1. ZnHfN2 (space group No. 122), under biaxial strain of +2.4% in the (001) plane, other dimensions fixed: mTASK calculated bandgap energy 3.4 eV
2. ordered LiMg0.5Zn0.5 (space group No. 225): DFT-HSE06 calculated bandgap energy 0.0 eV